Q: What does TASK on r²SCAN geometries give for InAs (F-43m) at a substitutional Hf doping level of 5.6×10²⁰ cm⁻³ (In-site dopant fraction x = 3.12%) (periodically arranged neutral impurities, cell dimensions from r2SCAN+rVV10 for the undoped crystal, no spin-orbit interaction) (remark: not checked against measurements; dopant states pin the Fermi level, so the carrier count is an estimate)?
A: The mean energy of the minority-spin Hf d level in the conduction band (above the valence band edge) is 2.36 eV, the bottom of the minority-spin Hf d level in the conduction band (above the valence band edge) is 2.23 eV, the top of the minority-spin Hf d level in the conduction band (above the valence band edge) is 2.60 eV, the filling of the minority-spin Hf d level in the conduction band is 0.0 % and the share on Hf of the minority-spin Hf d level in the conduction band is 39 %.